DFT results

compound; space group; case; functional; remark; isotropic hyperfine coupling constant of ¹⁷⁷Hf [MHz]; ¹⁷⁷Hf anisotropic hyperfine parameter b (A∥ = a + 2b) [MHz]
monoclinic hafnium dioxide; #14; complex of a F atom occupying an O lattice site and a N atom occupying an O lattice site, charge -1, spin 1/2, on the O site with 4 Hf at a mean 2.20 Å and the O site with 3 Hf at a mean 2.08 Å, about C1 symmetry, nucleus: Hf with 7 O at 2.04 to 2.24 Å, 3.53 Å from the atom with the most spin; HSE06; "hardly checked against measurements for such a metal; the orbital term is left out, and may be large; the isotropic part lacks core polarization"; 11.2; -0.35